DFT results

## YGaSnSi (P4/mmm), +2% equibiaxial strain in (110)
HISS results
computed VBM–CBM gap: 0.0 eV

## calcium hexaboride (Pm-3m)
r2SCAN results
density ρ: 2.457 g cm⁻³
mean nearest-neighbour (NN) spacing: 1.867 Å
lattice constant a: 4.139 Å
average distance from the Ca site to its 24 nearest neighbors: 3.044 Å
experiment: density 2.45 g/cm³, a = 4.144 Å (CaB6 type)

## HfZrMo4O16 (C2), +1% biaxial strain in the (001) plane, other dimensions held
r2SCAN results
electron effective mass m*: 1.64 m_0

## HfAu4Zn (F-43m)
OFR2 results
E_f: 0.0 eV atom⁻¹

## Fr2NiH4 (I4/mmm)
HSE06 results
remark: doubtful
harmonic mean of the directional hole effective masses: 8.021 m_0

## Zr4CdC3 (P63/mmc)
r2SCAN results
density ρ: 6.754 g cm⁻³
mean nearest-neighbour (NN) spacing: 2.402 Å
lattice constant a: 3.349 Å
c: 25.99 Å
mean first-shell distance at the Zr site: 2.340 Å

## C4H10 (P21/c), under an applied pressure of 1 GPa
HISS results
electron effective mass m*: 1.78 m_0

## Fe2In3 (P-3m1), +2% (0001) biaxial strain, out-of-plane dimension fixed
PBEsol+DMFT results
largest screened d-shell local moment in the paramagnetic phase: 1.885 μ_B
maximum short-time (τ = 0) d-shell moment: 2.338 μ_B
mass enhancement m*/m: 5.097